Simulation summary

1. (101) surface of non-polar orthorhombic (Pbcn) HfO2, with water at a chemical potential of -1.5 eV from a free molecule's energy at 0 K, lowest termination found: r²SCAN+rVV10 (remark: this method missed its lab check) surface energy 1.70 J/m²
2. (011) facet of polar orthorhombic ZrO₂ (space group Pca21), polar axis c, bare, lowest termination found, mean of both sides, with O²⁻ added on the polarization's positive face and O²⁻ taken off on its negative one: r²SCAN+rVV10 (remark: not checked against measurements) surface energy 1.79 J/m²